First-principles data

Task: estimate the ωB97X-D3(BJ) result for the reactant complex (RC) of the protolysis In(OH)2Cl(g) + H2O(g) → In(OH)3(g) + HCl(g) (total electron spin 0).
Answer: scissile In–Cl bond distance 2.32 Å, In-Cl Mayer bond order (bond broken by the reaction) 0.98, scissile H–O bond distance 0.97 Å, H-O Mayer bond order (bond broken by the reaction) 0.94, indium–oxygen distance for the bond that the reaction forms 2.30 Å and In-O MBO (bond formed on reaction) 0.36

Q: What does ωB97X-D3(BJ) give for the vapor-phase ligand metathesis of InF3 with SiCl(CH3)3 giving InClF2 and SiF(CH3)3?
A: The length of the newly formed In–Cl bond in the first product is 2.27 Å, the MBO(In–Cl) for the new bond in the first product is 1.09, the Hirshfeld partial charge on the In atom of the first product is 0.87 e, the new Si–F bond length in the second product is 1.62 Å, the Mayer bond order of the new Si-F bond in the second product is 1.07 and the charge on the silicon centre in the second product by Hirshfeld partitioning is 0.45 e.